crystal & case & functional & remark & result \\
\hline
gaseous MgBr(OH) & name: bromo(hydroxo)magnesium & binary-encounter-Bethe (BEB) theory on G0W0 levels//ωB97X-D3(BJ) & this method missed its lab check & peak total electron-impact ionization cross section 9.08 Å² \\
gaseous GeMe3(OSiMe3) & name: trimethyl(trimethylsiloxy)germane & binary-encounter-Bethe (BEB) theory on G0W0 levels//ωB97X-D3(BJ) & this method missed its lab check & peak total electron-impact ionization cross section 27.9 Å² \\
gaseous PtH2 & name: platinum dihydride & binary-encounter-Bethe (BEB) theory on G0W0 levels//ωB97X-D3(BJ) & not checked against measurements & peak total electron-impact ionization cross section 8.51 Å²; electron energy at the peak of the ionization cross section 69 eV \\
gaseous ZrCpBr2 & name: dibromo(cyclopentadienyl)zirconium & binary-encounter-Bethe (BEB) theory on G0W0 levels//ωB97X-D3(BJ) & not checked against measurements & peak total electron-impact ionization cross section 25.3 Å²; electron energy at the peak of the ionization cross section 66 eV \\
gaseous Al(SiH3)Cl & name: chloro(silyl)aluminium & binary-encounter-Bethe (BEB) theory on G0W0 levels//ωB97X-D3(BJ) & this method missed its lab check & peak total electron-impact ionization cross section 11.9 Å² \\
gaseous Si(NMe2)(OMe)3 & name: (dimethylamino)trimethoxysilane & binary-encounter-Bethe (BEB) theory on Hartree-Fock orbitals with an ωB97M-V threshold & this method missed its lab check & peak total electron-impact ionization cross section 22.5 Å² \\
gaseous Si(OMe)3(OPh) & name: trimethoxy(phenoxy)silane & binary-encounter-Bethe (BEB) theory on G0W0 levels//ωB97X-D3(BJ) & this method missed its lab check & peak total electron-impact ionization cross section 32.2 Å² \\
gaseous SrMe & name: methylstrontium & binary-encounter-Bethe (BEB) theory on Hartree-Fock orbitals with an ωB97M-V threshold & this method missed its lab check & peak total electron-impact ionization cross section 9.85 Å² \\